Calculated properties

Ta grain boundary diffusion along the Σ9 (221)[1-10] symmetric tilt boundary in fcc Cu by GGA-PBEsol (remark: the same calculation in r2SCAN missed its lab check; may depend on the cell's width) => migration barrier of the Ta interstitial or interstitialcy (along [1-10]) 0.72 eV, migration barrier of the Ta interstitial or interstitialcy (along [11-4]) 1.08 eV